DFT results

## AgAuHF6 in P1, no. 1
r²SCAN results
distance to the next valence band of its spin: 0.08 eV

## CaFeInO4 in Cmcm, no. 63
r²SCAN+U results
distance to the next valence band of its spin: 0.08 eV

## KNaFe2Cl8 in C2/m, no. 12
r²SCAN+U+rVV10 results
distance to the next valence band of its spin: 0.00 eV

## BaMgVF6 in P-31c, no. 163
r²SCAN+U results
distance to the next valence band of its spin: 0.00 eV

## Sr3CrSn2O9 in C2/m, no. 12
r²SCAN+U results
distance to the next valence band of its spin: 0.02 eV

## Ba2NdMoO6 in P-1, no. 2
r²SCAN+U results
distance to the next valence band of its spin: 1.70 eV

## Cs2NiO2 in I4/mmm, no. 139
r²SCAN+U+rVV10 results
distance to the next valence band of its spin: 0.00 eV

## Tl3CeBi2Se6 in C2/m, no. 12
r²SCAN+rVV10 results
distance to the next valence band of its spin: 0.76 eV
distance to the valence top of the other spin: 0.72 eV

## Rb2Li2PuO4 in C2/m, no. 12
r²SCAN results
distance to the next valence band of its spin: 0.02 eV

## CrPaGe2O8 in I-4m2
r²SCAN+U results
distance to the next valence band of its spin: 0.00 eV

## Ti4O7 (tetratitanium heptoxide) in P1, no. 1
r²SCAN+U results
distance to the next valence band of its spin: 0.02 eV

## Tl2RuW3O12 in C2/m, no. 12
r²SCAN results
distance to the next valence band of its spin: 0.56 eV

## CsFe2PdCl8 in C2/m, no. 12
r²SCAN+U+rVV10 results
distance to the next valence band of its spin: 0.35 eV

## CoGeIrO6 in P-31c, no. 163
r²SCAN+U results
distance to the next valence band of its spin: 0.04 eV

## Rb4TlZn3F12 in Im-3m, no. 229
r²SCAN results
distance to the next valence band of its spin: 1.69 eV

## HgInZrI6 in P312, no. 149
r²SCAN+rVV10 results
distance to the next valence band of its spin: 0.36 eV

## C28H46Mn in P-1, no. 2
r²SCAN+rVV10 results
distance to the next valence band of its spin: 0.58 eV
distance to the valence top of the other spin: 0.71 eV

## ZnVSF5 in P-1
r²SCAN+U results
distance to the next valence band of its spin: 0.04 eV

## Gd2FeSbO7 in Imma
r²SCAN+U results
distance to the next valence band of its spin: 0.49 eV

## LiIn2CrCl6 in Fm-3m
r²SCAN+U results
distance to the next valence band of its spin: 0.00 eV

## CsNaOsCl6 in C2, no. 5
r²SCAN+rVV10 results
distance to the next valence band of its spin: 0.47 eV

## FeMoO4 (iron(II) molybdate) in C2, no. 5
r²SCAN+U results
distance to the next valence band of its spin: 0.02 eV

## 2H-vanadium disulfide
r²SCAN+rVV10 results
distance to the next valence band of its spin: 0.82 eV

## CsNa2CeBr6 in R3, no. 146
r²SCAN+U results
distance to the next valence band of its spin: 1.25 eV
distance to the valence top of the other spin: 1.25 eV